DFT results

## sillenite Bi12GeO20
DFT (r2SCAN) results
formation energy: -1.36 eV per atom

## Ba3MnS6Y (10-11) (space group R-3c, rhombohedral), terminated by S over BaY
r2SCAN+rVV10 results
work function: 3.93 eV

## P2S8Zn3 (space group P-4n2, tetragonal), iron on the zinc site (Fe(Zn)), site 4h at 0 0.5 0.02
r2SCAN with HSE06 band edges results
remark: further charges may be stable
emission width at 300 K (hole capture at charge -1): 0.29 eV

## AgCuPSe4 (100) (space group I-4, tetragonal), terminated by Se over Se and AgCuP
r2SCAN+rVV10 results
tensile surface stress averaged over directions: 0.1 N/m